| compound | space group | theory | remark | result |
|---|---|---|---|---|
| Cr2(PO4)Br | P2_1/c | r2SCAN+U | without LO-TO splitting | top optical phonon 1221 cm-1 |
| Sr2Cu(AsO4)2 | C2/m | DFT-r2SCAN | - | rms displacement along one axis at 0 K (Sr) 0.043 Å; rms displacement along one axis at 0 K (Cu) 0.042 Å; rms displacement along one axis at 0 K (As) 0.038 Å; rms displacement along one axis at 0 K (O) 0.064 Å |